DFT results

mTASK predicts that ordered AlP0.2Sb0.8 in I-4, tetragonal (remark: doubtful) has an electron band mass of 0.33 mₑ.
PBEsol gives SnK2I6 in P21/c, monoclinic a calculated energy gap of 0.9 eV.
r2SCAN+D3(BJ)-ATM predicts that a neutral vacancy on the Ge sublattice (V_Ge) in ordered Sn0.5Ge2Si0.5N4 in I-4, tetragonal (28 atoms/cell) has a M_tot per cell of 4 Bohr magnetons and a largest local spin magnetic moment μ_spin of 0.644 Bohr magnetons.
MS-PBEl predicts that the (100) surface plane of Zn5Ir2La5 in C2/m, monoclinic (11.5 Å thick film) has a D(E) averaged from about 0.2 eV below to about 0.2 eV above EF of 0.851 states/eV per atom.
r2SCAN gives NiSbO4 in I41md, tetragonal a net spin moment of 0.2 Bohr magnetons per atom.
PBEsol gives ordered PbS0.25Te0.125Se0.625 in I4/mmm, tetragonal a formation energy referenced to the P4/mmm phases of Pb4STe3 and Pb4SSe3 of 7.430 meV per atom.
PBEsol gives Bi3SbO6 in Pc, monoclinic a cell volume per atom of 16 Å^3/atom.
HSE06 gives MgBeSi2P4 in I-4 a calculated energy gap of 2.0 eV.
HSE06 gives the (110) surface of Hf2TaAu in P4/mmm (9.5 Å film) (remark: doubtful: it includes the strain energy of another functional's geometry) a γ_surf of 1.9 J/m2.
PET-OMat-S+D3(BJ) (machine-learned potential) gives ordered Ba0.5Sr1.5ZrS2Te2 in Amm2, orthorhombic (remark: doubtful: the cell and its end members may not have kept one structure) a formation energy referenced to the I4/mmm phases of Ba2ZrS2Te2 and Sr2ZrS2Te2 of 3.246 meV per atom.
PBEsol predicts that a neutral vacancy on the Ge sublattice (V_Ge) (next to 4 Sn) in ordered Sn0.2Ge0.6Si0.2 in P1, triclinic (30-atom supercell, referenced to the pure elements) has a formation enthalpy of 0.7 eV.
HSE06 predicts that the (111) surface plane of In8ZnAg3 in Pm-3m, cubic (3.8 Å thick film) (remark: doubtful) has a D(E) averaged from about 0.2 eV below to about 0.2 eV above EF of 0.188 states/eV per atom.
BEEF-vdW predicts that a substitutional Ca impurity at the In site (Ca_In) in B2 InPd (1 in every 16 substituted) (remark: doubtful) has a ΔE_sub of -0.9 eV.
r2SCAN+rVV10 gives a substitutional Si impurity at the Ge site (Si_Ge) in La4GeAs2 in I-42d, tetragonal (1 in every 4 substituted) a D(E) averaged from about 0.4 eV below to about 0.4 eV above EF of 0.789 states/eV per atom.
PET-MAD-S 1.6 (machine-learned potential) predicts that a neutral In vacancy in Mg4Pd3In in P4/mmm (32-atom cell, from the pure elements) has a formation enthalpy of 0.7 eV.
SOGGA11 gives BiSc2Y2Te3 in Cmmm, orthorhombic a D(E) averaged from about 0.4 eV below to about 0.4 eV above EF of 0.646 states/eV per atom and a formation energy referenced to the Cmmm phases of Sc4BiTe3 and Y4BiTe3 of 20.39 meV per atom.